Computed values

Calculations on the barium titanium vanadium oxide Ba$_2$TiVO$_6$ [I4/mmm] with r²SCAN+U yield a nearest neighbours (V–O) of 1.86 Å, a nearest neighbours (Ti–O) of 1.97 Å and a nearest neighbours (Ba–O) of 2.81 Å.
Calculations on KLiBeO2 [C2/c] with r²SCAN yield a nearest neighbours (Be–O) of 1.67 Å, a nearest neighbours (Li–O) of 1.94 Å and a nearest neighbours (K–Li) of 2.51 Å.